crystal; system; method; remark; result
clean cubic TaN(100) in a distorted geometry; "surface Ta atom (bonded to 5 N, and to O of the adsorbate; 0.6 Å below the adsorbate-free surface's top heavy atom) beside intact adsorbed SiMe3(OMe), θ = 0.65 nm⁻²"; RPBE ΔSCF on r2SCAN+rVV10 geometries; "its lab check passed, but had no case like this; the thin slab distorts; the surface is metastable, as it has a lower form; the slab is probably too thin, so it may be 0.4 eV off; its calibration, in a metal, may not carry over; at best metastable, as a reacted form is lower"; core-level Ta 4f7/2 binding energy (from the Fermi level, calibrated to one measured line) 23.91 eV
clean Ta(110) surface; "surface Ta atom (bonded to 10 Ta, and to 5 C of the adsorbate; level with the adsorbate-free surface's top heavy atom) beside intact adsorbed HfCp(NMe2)3, θ = 0.81 nm⁻²"; PBEsol ΔSCF on r2SCAN+rVV10 geometries; "its lab check passed, but had no case like this; partly dissociated, with a bond stretched by over 18%"; "core-level Ta 4f7/2 binding energy (from the Fermi level, calibrated to one measured line) 22.08 eV; core-level Ta 4f7/2 binding-energy shift (relative to the substrate's own line) 0.52 eV"